With DFT-HSE06, we obtain for ZnInPS [Pmn2$_1$] a theoretical least direct gap of 1.82 eV, a density of 4.41 g/cm³ and an energy above competing phases of 45 meV/atom.
With RPBE against the same structure, we obtain for BaSi$_2$ (barium silicide) [P6/mmm] (compare: structure) an energy in RPBE above the lower structure in its try's report of 68 meV per atom.
With DFT-r2SCAN, we obtain for ScHfN$_2$ [P4/mmm] a volume of 11 Å³/atom.
When NaIO3 (Pnma) is measured, the density is 4.277 g/cm³ (orthorhombic, 290.65 K). With DFT-r2SCAN, we obtain for NaIO$_3$ (sodium iodate) [Pnma] a density of 4.45 g/cm³, an energy above competing phases of -95 meV/atom and a cohesive energy of 3.13 eV/atom.
Calculations on Ra$_3$Pd$_2$AgHg$_3$ [P$\bar{6}$2m] with DFT-r2SCAN yield a formation energy of -0.4 eV/atom.
Calculations on Al$_4$As$_2$O$_9$ [Pbam] with DFT-HSE06 yield a theoretical least direct gap of 5.31 eV.
With DFT-r2SCAN, we obtain for Sr$_2$PdH$_4$ [Pnma] a volume of 14 Å³/atom.
Calculations on Cs$_2$SCl$_5$ [P4/mmm] with DFT-HSE06 yield a theoretical band gap of 1.6 eV.
Calculations on RbTaB$_2$O$_6$ [Pmn2$_1$] with DFT-r2SCAN (remark: without LO-TO splitting) yield a highest zone-center phonon frequency of 1529 cm-1.
With r²SCAN+rVV10, we obtain for K$_2$HgTe$_2$ [I4/mmm] a volume of 45 Å³/atom.
Calculations on Sm$_3$NbO$_7$ [Ama2] with DFT-HSE06 (remark: 4f levels left out) yield a theoretical least direct gap of 4.67 eV.
Calculations on KCo$_2$As$_2$ [I4/mmm] with r²SCAN+rVV10 yield a formation energy of -0.4 eV/atom.